DFT results

crystal & symmetry & case & method & remark & result \\
\hline
bixbyite In2O3 & Ia-3 & Mo on In's site next to a vacancy of In, charge 0, on the In site with 6 O at 2.18 Å and the In site with 6 O at 2.13 to 2.23 Å, atom: In with 6 O at 2.09 to 2.62 Å, 3.4 Å from the defect & PBEsol ΔSCF on r²SCAN geometries & such values missed their lab check, which had only other elements & core-level In 3d binding-energy shift (relative to the same site in the perfect crystal) 0.03 eV; core-level In 3d binding-energy shift (relative to the mean over In's sites in the perfect crystal) 0.04 eV \\
β-Ga2O3 & C2/m & Be on Ga's site next to In on Ga's site, charge -1, on the Ga site with 4 O at 1.84 to 1.87 Å and the Ga site with 6 O at 1.94 to 2.07 Å, atom: In with 6 O at 2.08 to 2.27 Å, part of the defect & PBEsol ΔSCF on r²SCAN geometries & such values missed their lab check, which had only other elements & core-level In 3d binding-energy shift (relative to In on Ga's site at charge 0) -0.36 eV \\